First-principles data

Ca1 O3 Zr1 (space group R3c) (600 K) was studied in r2SCAN meta-GGA, where its frequency below which phonons contribute 50% of κ_L equals 75 cm^-1 and its frequency below which phonons contribute 90% of κ_L equals 245 cm^-1.

Pb1 Se1 (space group Cm) (300 K) was studied in r2SCAN+rVV10, where its frequency below which phonons contribute 50% of κ_L equals 25 cm^-1 and its frequency below which phonons contribute 90% of κ_L equals 55 cm^-1.

Eu1 O6 Sn1 Te1 (space group P312) (600 K) was studied in r2SCAN meta-GGA, where its frequency below which phonons contribute 50% of κ_L equals 61 cm^-1 and its frequency below which phonons contribute 90% of κ_L equals 168 cm^-1.

Within r2SCAN meta-GGA, Al2 Ca1 Ge2 O8 (space group P-3) (600 K) is found to have a frequency below which phonons contribute 50% of κ_L of 65 cm^-1 and a frequency below which phonons contribute 90% of κ_L of 251 cm^-1.

CoSnS (space group P21/c) (at 600 K) was studied in r2SCAN meta-GGA, where its frequency below which phonons contribute 50% of κ_L equals 52 cm^-1 and its frequency below which phonons contribute 90% of κ_L equals 111 cm^-1.

In2CrVO6 (space group R3) (at 300 K) was studied in r2SCAN+U, where its frequency below which phonons contribute 50% of κ_L equals 67 cm^-1 and its frequency below which phonons contribute 90% of κ_L equals 148 cm^-1.

Al1 O6 Sc1 Te1 (space group P-31c) (600 K) was studied in r2SCAN meta-GGA, where its frequency below which phonons contribute 50% of κ_L equals 95 cm^-1 and its frequency below which phonons contribute 90% of κ_L equals 286 cm^-1.

Al2 As2 Sr1 (space group R-3m) (600 K) was studied in r2SCAN+rVV10, where its frequency below which phonons contribute 50% of κ_L equals 78 cm^-1 and its frequency below which phonons contribute 90% of κ_L equals 139 cm^-1.